Computed values

formula & case & method & remark & charge-transition level (0/-1) above the valence band edge of bixbyite In$_2$O$_3$ [eV] \\
\hline
interstitial oxygen close to the interface of amorphous Al$_2$O$_3$ with the (001) face of In$_2$O$_3$ in the bixbyite structure & 0.0 Å into the amorphous Al2O3 from interface 2, bonded to 2 Al + 1 O at charge +2, bonded to 4 In at charge -2 & r²SCAN & one site in one model; one charge is only metastable; its depth differs with its charge; the same calculation in HSE06 missed its lab check & 2.13 \\